compound, symmetry, system, method, result
Si5P6O25, R-3, +2.4% biaxial strain in the (0001) plane, PET-OMat-S (machine-learned potential), strain energy per atom 5.647 meV/atom; avg. in-plane stress (+ = tension) 3.051 GPa
MnP-type IrSi, Pnma, on the lattice of PtSi, GGA-PBEsol, nearest-neighbor distance averaged over all atoms 2.412 angstrom; average distance from the Ir site to its 10 nearest neighbors 2.676 angstrom